First-principles data

When tetragonal ordered Mg$_{0.5}$Hg$_{0.25}$Zn$_{0.25}$S (I-42m) is calculated with HSE06, the calculated E$_{g}$ is 2.79 eV.
When MnGeAsO (P4/nmm) is calculated with HSE06, the calculated E$_{g}$ is 0.00 eV.
We ran HSE06 on trigonal SnThCl$_{6}$ (P-31c) and found that its calculated E$_{g}$ is 3.96 eV.
We ran HSE06 on rhombohedral AuCu$_{3}$S$_{2}$ (R-3m) and found that its calculated E$_{g}$ is 2.67 eV.